Calculated properties

With transition-state theory on optB88-vdW//r²SCAN+rVV10, we obtain for the reaction O-H* + HfCpCl3 → O-Hf(C5H5)Cl2* + HCl (HfCpCl3 = trichloro(cyclopentadienyl)hafnium) at a full inhibitor layer of acetylacetone (enol) (bound by Hacac + OH* → C5H7O2* + H2O; 3.3 per nm²), less one molecule per cell, on amorphous HfO2 film surface with an areal OH density of 6.7/nm² (in-plane cell area 1.19 nm², pressure of the gas 10 Pa) (remark: not checked against measurements; from a constrained structure, not a true saddle; one patch of a glass that a learned potential made; the inhibitors move aside, over an unknown barrier; the true top may be higher; with estimated vibrations) an Arrhenius Ea of the reaction from the adsorbed state at 250 °C of 0.89 eV, a log10 k_fwd (k_fwd in s⁻¹, adsorbed reactant) at 250 °C of 2.5 and a log10 of the reactive sticking probability at 250 °C of -9.9.
Calculations on the reaction O-[C3H9Si]* + Cu(hfac)2 → O-Cu(hfac)* + [C3H9Si]hfac (Cu(hfac)2 = bis(hexafluoroacetylacetonato)copper) at a full inhibitor layer of (dimethylamino)trimethylsilane (bound by SiMe3(NMe2) + H* → SiC3H9* + C2H7N; 2.8 per nm²), less one molecule per cell, on amorphous SiO2 film surface with an areal OH density of 4.1/nm² (1.45 nm² supercell) with optB88-vdW//r²SCAN+rVV10 (remark: not checked against measurements; from a constrained structure, not a true saddle; one patch of a glass that a learned potential made; the slab has a lower form) yield a transition-state energy relative to the separated reactants of 0.98 eV and an Ea from the adsorbed state of 2.28 eV.
With optB88-vdW//r²SCAN+rVV10, we obtain for H2 adsorbed on TiN(111), with a full layer of O in the places of the next N, and H on one O in three, carrying the product of O-H* + Ru(EtCp)(NC4H4) → O-Ru(EtCp)* + pyrrole (0.93 nm² cell) (remark: not checked against measurements; the precursor's own reaction is doubtful) an E_ads of the molecule (negative = bound) of -0.14 eV.
Calculations on the reaction Ru(acac)2(CO)2 → Ru(acac)(CO)2* + acac* (Ru(acac)2(CO)2 = bis(acetylacetonato)dicarbonylruthenium) at a full inhibitor layer of butanethiol (bound by BuSH → C4H9S* + ½ H2; 5.7 per nm²), less one molecule per cell, on bare Ru(0001) (1.57 nm² cell) with r²SCAN+rVV10 (remark: not checked against measurements; from a constrained structure, not a true saddle) yield a transition-state energy relative to the separated reactants of 3.39 eV, an Ea from the adsorbed state of 4.15 eV and an ETS(inhibited) − ETS(uninhibited), each at its best site of 6.88 eV.
With rev-vdW-DF2//r²SCAN+rVV10, we obtain for the reaction Mo(cht)(CO)3 → C10H7MoO3* + H* (by C-H scission; Mo(cht)(CO)3 = tricarbonyl(cycloheptatriene)molybdenum) at a full inhibitor layer of pyridine (bound by pyridine → C5H4N* + ½ H2; 4.7 per nm²) on clean W(110) (1.48 nm² supercell) (remark: not checked against measurements; the inhibitors move aside, over an unknown barrier; the reference layer relaxed to a lower form) a transition-state energy relative to the separated reactants of 2.55 eV, an Ea from the adsorbed state of 3.09 eV and an ETS(inhibited) − ETS(uninhibited), each at its best site of 7.80 eV.